Simulation summary

| Crystal | Symmetry | Method | Result | lab value |
|---|---|---|---|---|
| ScTaN2 | P6_3/mmc, hexagonal | PBE | crystal density 9.72 g/cm³; ΔE vs. competing phases -118 meV per atom; cohesive energy 7.34 eV per atom; density of states at the Fermi level 0.01 per eV per atom | - |
| NiPdO4 | P2/m, monoclinic | r2SCAN+rVV10 | crystal density 5.98 g/cm³; cohesive energy 4.13 eV per atom | - |
| niobium(V) oxynitride | P4/nmm, tetragonal | r2SCAN+D4 | crystal density 5.76 g/cm³ | - |
| Cs2ZnO2 | Ibam, orthorhombic | r2SCAN | crystal density 5.32 g/cm³; ΔE vs. competing phases 33 meV per atom; cohesive energy 3.10 eV per atom | - |
| potarite (PdHg) | P4/mmm | r2SCAN | crystal density 14.57 g/cm³; ΔE vs. competing phases -32 meV per atom; cohesive energy 2.51 eV per atom; density of states at the Fermi level 0.25 per eV per atom | density = 15.03 g/cm³ (potarite) |
| cubic lutetium digermanate | - | r2SCAN | crystal density 8.53 g/cm³; ΔE vs. competing phases -41 meV per atom; cohesive energy 6.14 eV per atom | - |
| L21 ScPt2Sn | - | r2SCAN | crystal density 12.98 g/cm³; ΔE vs. competing phases 97 meV per atom; cohesive energy 5.59 eV per atom; density of states at the Fermi level 0.47 per eV per atom | - |
| Ba3ClF5 | R3m | r2SCAN | crystal density 4.79 g/cm³; ΔE vs. competing phases 80 meV per atom; cohesive energy 5.21 eV per atom | - |
| Ca3AcCu3Si3 | P2_1/m, monoclinic | r2SCAN | crystal density 4.55 g/cm³; ΔE vs. competing phases 18 meV per atom; cohesive energy 4.01 eV per atom; density of states at the Fermi level 0.36 per eV per atom | - |
| CsCl-type YAl | - | r2SCAN+rVV10 | crystal density 4.15 g/cm³; ΔE vs. competing phases 39 meV per atom; cohesive energy 4.49 eV per atom; density of states at the Fermi level 0.31 per eV per atom | YAl (Cmcm): density = 3.921 g/cm³ (X-ray density) |
| TiNiPt2 | I4/mmm, tetragonal | r2SCAN | crystal density 14.76 g/cm³; ΔE vs. competing phases 16 meV per atom; cohesive energy 5.98 eV per atom; density of states at the Fermi level 0.54 per eV per atom | - |
| Y2ScO3Br3 | C2/m, monoclinic | r2SCAN | crystal density 4.60 g/cm³; cohesive energy 5.91 eV per atom | - |